formula	space group	system	theory	result
rhombohedral AlSc₇N₈	R3̄m	-	PBEsol	heat of formation -2.0 eV/atom
Zn2PN3	Cmc21	Se substituting for N (next to 1 P), 1 in 18	vdW-DF-C09	total magnetic moment per cell 0.927 Bohr magnetons; maximum spin magnetic moment on a single atom 0.346 Bohr magnetons